Computed values

HSE06 predicts that trigonal Tl2AgIrCl6 (space group P-3m1) has a wavenumber of the lowest-lying optical phonon at the Brillouin zone centre (negative if imaginary) of 19.47 cm^-1.
r2SCAN gives orthorhombic LaNi2PC (space group Cmcm) a wavenumber of the lowest-lying optical phonon at the Brillouin zone centre (negative if imaginary) of 105.7 cm^-1.